Calculated properties

PBEsol predicts that tetragonal CaPdSn [P4/nmm, tetragonal] (remark: without LO-TO splitting) has an ω_max(Γ) of 187 1/cm.
rMS-RPBEl gives tetragonal TaHfW3 [I4mm, tetragonal] (on the lattice of TaNbW3) a mean density of states in a window of roughly ±0.2 eV centred on EF of 0.804 states/eV per atom.
HSE06 predicts that monoclinic BaSr2Tl3S3Cl3 [Cm, monoclinic] (+1% biaxial strain in the (001) plane) has a calculated band-gap energy of 3.37 eV.
PBEsol predicts that rhombohedral HgZn4S3Se2 [R3m, rhombohedral] has a Hill shear modulus of 26.84 GPa, an E_VRH of 71.08 GPa, an elastic tensor component C11 of 101.9 GPa, an elastic tensor component C12 of 49.71 GPa and an elastic tensor component C13 of 43.36 GPa.
HISS+SOC gives orthorhombic Ge3Al5 [Cmmm, orthorhombic] (remark: doubtful: it relaxed to a cell whose proportions differ from the given one's by over 8%) a V/N of 16.9 Å³ per atom.
PET-OMAD-S (machine-learned potential) predicts that tetragonal Ga4AlP5 [I-4, tetragonal] has an elastic tensor component C44 of 57.76 GPa, a VRH Poisson's ratio of 0.264, a calculated Vickers hardness (empirical relation) of 6.701 GPa, a polycrystalline longitudinal sound velocity of 6.044 km s⁻¹, a polycrystalline shear wave velocity of 3.421 km s⁻¹ and a Debye temperature derived from elastic moduli of 416.1 K.
HSE06 gives In4PN2Sb [Pm] a V/N of 21.5 Å³ per atom.
WC predicts that cubic ZrPdAgSn [F-43m, cubic] has a mean density of states in a window of roughly ±0.2 eV centred on EF of 0.385 states/eV per atom and a Fermi velocity averaged over the Fermi surface of 6.110 10⁵ m/s.
r²SCAN+rVV10 predicts that tetragonal zinc selenate [I4_1/a, tetragonal] has an orientationally averaged effective hole mass (harmonic average) of 2.478 m_0.
SevenNet-0 (machine-learned potential) gives monoclinic Al2Si2O7 [C2/m, monoclinic] a lowest Γ-point phonon frequency excluding acoustic modes (imaginary reported as negative) of 55.47 1/cm.
TPSS gives β-dimagnesium diphosphate [C2/m, monoclinic] a calculated band-gap energy of 5.87 eV.
r²SCAN predicts that Ta3Nb4 [I4/mmm] (-0.8% biaxial strain in the (001) plane) has a unit-cell edge length a of 3.281 Å, a lattice constant c of 23.32 Å, a density ρ of 12.10 g/cm^3, a mean distance to the closest neighbouring atom of 2.853 Å, a minimum first-shell distance around Ta of 2.856 Å and a maximum distance from Ta to its first-shell neighbors of 2.861 Å.
MVS predicts that CrPtS2 [R-3m] has a mean density of states in a window of roughly ±0.2 eV centred on EF of 0.753 states/eV per atom, a Fermi velocity averaged over the Fermi surface of 3.448 10⁵ m/s, a spin polarization near EF of 35.11 % and a maximum atom-resolved spin moment of 2.117 Bohr magnetons.
PBEsol gives monoclinic Cu2CdSiSSe3 [Cm, monoclinic] (-0.8% uniaxial strain along [100]) (remark: without LO-TO splitting) an ω_max(Γ) of 457 1/cm.
LDA predicts that cubic LiAgTe [F-43m, cubic] has a formation enthalpy of -0.55 eV/atom.
PET-OMAD-S (machine-learned potential) predicts that tetragonal Mg2NaAlTe4 [I-42m, tetragonal] has a formation enthalpy of -0.71 eV/atom.